Calculated properties

Ge on Si's site near the interface of pseudomorphic Si0.5Ge0.5 on Si(001), 0.7 Å into the Si from interface 1, at a site bonded to 1 Ge + 3 Si; HISS (remark: one site in one model; shallow levels aren't counted); stable charge state q for EF anywhere in the Si0.5Ge0.5 band gap 0.00 e
interstitial H near the interface of HfO2/SiO2 on Si0.5Ge0.5(001) strained to Si, 1.3 Å into the amorphous SiO2 from interface 1, the upper (001) face of Si0.5Ge0.5 against SiO2, bonded to 1 Si at charge +1, bonded to 1 Si at charge -1; r2SCAN (remark: one site in one model; shallow levels aren't counted); stable charge state q for EF anywhere in the Si0.5Ge0.5 band gap -1 e
O vacancy near the interface of SiO2 on Si0.5Ge0.5(001) strained to Si, 1.8 Å into the amorphous SiO2 from interface 1, at a site bonded to 2 Si; TASK (remark: one site in one model; shallow levels aren't counted); stable charge state q for EF anywhere in the Si0.5Ge0.5 band gap 0.00 e